HgMg<sub>3</sub>Se<sub>3</sub>Te [P3m1, No. 156] | r²SCAN+rVV10 | mean atomic volume 28 Å³/atom
MgZnCd<sub>5</sub>Te<sub>7</sub> [Cm, No. 8], at 4 gigapascals | PET-OMAD-S (machine-learned potential) | mean atomic volume 31 Å³/atom
Ti<sub>2</sub>PtAl<sub>5</sub> [Cmmm, No. 65] | r2SCAN | mean atomic volume 15 Å³/atom
V5Zn [Cmmm] | r²SCAN+D3(BJ)-ATM | mean atomic volume 13 Å³/atom
antiperovskite Mg<sub>3</sub>NAs | vdW-DF | mean atomic volume 16 Å³/atom
TaTiCN [P-6m2, No. 187] | r2SCAN | mean atomic volume 11 Å³/atom
Au<sub>2</sub>SnSb [R-3m, No. 166] | MACE-MPA-0 (machine-learned potential) | mean atomic volume 24 Å³/atom
stannite Cu<sub>2</sub>HgSiTe<sub>4</sub> [I-42m, No. 121] | r2SCAN | mean atomic volume 28 Å³/atom
Ga<sub>2</sub>Si<sub>2</sub>O<sub>7</sub> [C2/m, No. 12] | HSE06 | mean atomic volume 10 Å³/atom
GeSiS<sub>4</sub> [I-4, No. 82] | PET-OMAD-S (machine-learned potential) | mean atomic volume 23 Å³/atom
CsPSSe<sub>2</sub> [Immm, No. 71], +1.6% strain applied along the [100] axis | PET-OMAD-S (machine-learned potential) | mean atomic volume 32 Å³/atom
pyroxene-type BiGaO<sub>3</sub>, -1.2% strain applied along the [001] axis | r²SCAN+D4 | mean atomic volume 14 Å³/atom
TiRhAl<sub>6</sub> [P4/mmm, No. 123] | r2SCAN | mean atomic volume 15 Å³/atom
TiV2Ru [F-43m], at 9 GPa | AM05 | mean atomic volume 13 Å³/atom
Mg<sub>2</sub>HgZn<sub>3</sub>Te<sub>6</sub> [P3m1, No. 156] | r2SCAN | mean atomic volume 31 Å³/atom
ScTi<sub>5</sub> [P-62m, No. 189] | PBEsol | mean atomic volume 18 Å³/atom